First-principles data

Q: What does r2SCAN give for Sr2Ni3CuSi2 (space group P3m1)?
A: The Ni–Si nearest-neighbor distance is 2.34 Å, the Cu–Si nearest-neighbor distance is 2.38 Å and the Sr–Ni nearest-neighbor distance is 2.92 Å.

Task: estimate the r2SCAN result for BaErAgS3 (space group C2/m).
Answer: Ag–S nearest-neighbor distance 2.57 Å, Er–S nearest-neighbor distance 2.73 Å and Ba–S nearest-neighbor distance 3.07 Å